First-principles data

rSCAN gives Ru [Fm-3m] (+0.5% biaxial strain in the (111) plane) a calculated band gap of 0.0 eV. Measurements on unstrained Ru (phase not stated) find a band gap of 0 eV (a metal, no gap). GW (G0W0@r2SCAN) predicts that IF5 (iodine pentafluoride) [Cmc21] has a calculated band gap of 9.0 eV.